CaBi2O4 in C2/c, (1 1 0)-oriented surface by DFT (r2SCAN) → surface energy 0.31 J/m2
CuZn2GaS4 in I-42m, (1 0 2)-oriented surface by DFT (r2SCAN) → surface energy 0.59 J/m2
rutile TiO2, (1 1 0)-oriented surface by r²SCAN+rVV10 → surface energy 1.02 J/m2 [experiment: TiO2 (rutile, P42/mnm): mean surface energy = 2.2 J/m² (calorimetry)]
Cs2PdAs2 in Cmcm, (0 1 0)-oriented surface by DFT (r2SCAN) → surface energy 0.18 J/m2
TiWSi in Pnma, (001) surface by DFT (r2SCAN) → surface energy 2.66 J/m2
Cu2AgSn in P63/mmc, (10-12) surface by DFT (r2SCAN) → surface energy 0.92 J/m2
Ti3Ir3Al2 in P4/mmm, (0 0 1)-oriented surface by DFT (r2SCAN) (remark: perhaps lowered by a distortion) → surface energy 1.91 J/m2
KPb3Te4 in Cmmm, (111) surface by r²SCAN+rVV10 → surface energy 0.30 J/m2